First-principles data

formula  symmetry  case  theory  remark  result
antipolar orthorhombic (Pbca) Hf0.5Zr0.5O2 with Sc on 6.25% of the cation sites and Cl on 3.12% of the anion sites  -  stress-free, one quasi-random Hf15Zr15Sc2O62Cl2 cell  DFT (r2SCAN)  not checked against measurements  smallest pseudocubic lattice constant 5.051 Å; intermediate pseudo-cubic cell parameter 5.107 Å; longest pseudocubic lattice constant 5.276 Å
aqueous [Ge(H2PO4)2(OH)3]⁻  -  trigonal bipyramidal, singlet, ligand bound by 2 phosphoryl O, protonated at phosphoryl O ×4; ligand, in any protonation state: phosphate  ωB97M-V/SMD//B3LYP-D4 with no outer waters  -  energy of the highest occupied molecular orbital -10.797 eV; ε$_{LUMO}$ (orbital may be diffuse) 0.609 eV; continuum solvation energy -253.5 kJ mol⁻¹; molecular dipole moment referenced to the center of mass 6.68 D
diamond-cubic Ge  Fd-3m  P on Ge's site next to a vacancy of Ge, at the measured lattice, charge -2, spin 1/2, about Cs symmetry, nucleus: P with 3 Ge at 2.38 Å, part of the defect, 3.62 Å from the atom with the most spin  DD-PBE0 on HSE06 geometries  probably depends on the cell's size; sensitive to the k-mesh  ∫(ρ↑ − ρ↓) dV over the atom's Voronoi cell 0.006 electrons
Si(001)-(2×1) slab with the remaining surface sites passivated by hydrogen  -  band of the antisymmetric Si-H stretch of SiH2 bonded to two Si (one mode per cell) at the reacting site after the step Si2H6(g) → Si2H5* + H* (at the two atoms of one dimer (bare Si and bare Si)), simulation cell of 2.4 nm²  r2SCAN+rVV10  not checked against measurements; the product may have lower forms  integrated IR absorption intensity per cell, polarised along the surface normal 13 km/mol
Cu in place of Mo at the MoSi$_2$(110) (tetragonal) / TaN(0001) (WC-type, Ta-terminated) coincidence interface  -  1 solute per 0.71 nm², 4:9 surface unit cell match, twist angle 0.1°, TaN strain 2.8% and 2.5%  DFT (PBEsol)  not checked against measurements; an idealized interface, with no sites tried inside the TaN  energy of the solute at its most stable segregation site minus that on a substitutional site in bulk MoSi$_2$ -2.28 eV
the gas-phase ligand exchange Zr(CH3)F3 + Al(CH3)3 → Zr(CH3)2F2 + Al(CH3)2F  -  -  r2SCAN-D4//ωB97X-D3(BJ)  not checked against measurements  Δ$_r$H(298 K) 27.9 kJ mol⁻¹
4H-SiC  P63mc  vanadium (V, which isn't a vacancy) on Si's site next to a vacancy of C, 4H polytype, charge -2, spin 1/2, on the hexagonal site of C and the quasi-cubic site of Si, about Cs symmetry  PBEsol on HSE06 geometries  -  net unpaired spin on all carbon atoms combined 0.04 electrons; net unpaired spin on all silicon atoms combined 0.02 electrons; net unpaired spin on all vanadium atoms combined 0.94 electrons
rutile germanium oxide  P4$_2$/mnm, No. 136  Ir-for-Ge substitution (IrGe), charge 0, spin 1/2, about D2h symmetry, nucleus: O with 2 Ge at 1.86 to 1.89 Å and 1 Ir at 1.97 Å, 1.97 Å from the atom with the most spin, mean of 4 alike  r2SCAN on HSE06 geometries  -  ¹⁷O quadrupolar coupling constant C$_Q$ 8.00 MHz; ∫(ρ↑ − ρ↓) dV over the atom's Voronoi cell 0.038 electrons